Computed values

Formula	Symmetry	Theory	Remark	Mean density of states in a window of roughly ±0.4 eV centred on EF [states/eV per atom]
HfTiAuCu	P4mm	PBEsol	doubtful: it relaxed to a cell whose proportions differ from the given one's by over 8%	0.553